We ran DFT (PBE) on TiHfPb2O6 (space group Pmm2) (+1% isotropic strain within the (001) plane) and found that its volume is 13.9 Å³/atom. We ran PBE+D3 on SnAg3 (space group P-6m2) (pressurized to 2.5 GPa) and found that its N(E) within ~0.2 eV of E_F is 0.265 states/eV per atom and its mean carrier speed at the Fermi energy is 12.76 10⁵ m/s. When Fe2AlSi (space group Fm-3m) is calculated with r2SCAN meta-GGA, the N(E) within ~0.2 eV of E_F is 0.720 states/eV per atom and the mean carrier speed at the Fermi energy is 3.395 10⁵ m/s. We ran DFT (PBE) on Co7Cu3 (space group P3m1) and found that its heat of formation is 0.07 eV atom⁻¹.